crystal & system & theory & remark & result \\
\hline
Cl substituting for Mo at the coincidence interface of tetragonal MoSi2(110) with TiN(001) & most stable site, one solute atom per 1.06 nm², matched at 6:12 surface cells, rotated by 1.7°, TiN strained by 2.7% and -3.8% & r2SCAN & an idealized interface, with no sites tried inside the TiN & shortest Cl–Si interatomic distance involving the solute 2.34 Å; shortest Cl–Ti interatomic distance involving the solute 2.36 Å; shortest Cl–N interatomic distance involving the solute 2.85 Å; Bader charge of solute Cl -0.82 e; V$_{Voronoi}$ of the Cl solute 17.0 Å^3 \\
Cl substituting for Si at the coincidence interface of tetragonal MoSi2(110) with O-terminated α-quartz SiO2(0001) & most stable site, one solute atom per 1.59 nm², matched at 9:7 surface cells, rotated by 19°, SiO2 strained by 4.4% and 4% & r2SCAN & an idealized interface, with no sites tried inside the SiO2; the partner has distorted & shortest Cl–Si interatomic distance involving the solute 2.29 Å; shortest Cl–Mo interatomic distance involving the solute 2.49 Å; shortest Cl–O interatomic distance involving the solute 2.78 Å; Bader charge of solute Cl -0.74 e; V$_{Voronoi}$ of the Cl solute 20.5 Å^3 \\